## homogeneous gas reaction in which GaH(C₂H₅)₂ and SiH₄ swap ligands to yield GaH₂(C₂H₅) and SiH₃CH₂CH₃
ωB97X-D3(BJ) results
r(Ga–H) for the bond formed in the first product: 1.57 Å
Ga–H Mayer bond order in the first product (new bond): 0.95
Hirshfeld partial charge on the Ga atom of the first product: 0.42 e
Si-C bond length in the second product (bond formed by the reaction): 1.87 Å
Si–C Mayer bond order in the second product (new bond): 1.06
Hirshfeld atomic charge of Si in the second reaction product: 0.30 e